Calculated properties

Ta2W2Nb (C2/m) by GGA-PBEsol -> formation energy from the elements 0.0 eV per atom
Ba2Mg (I4/mmm) by vdW-DF2 -> formation energy from the elements -0.1 eV per atom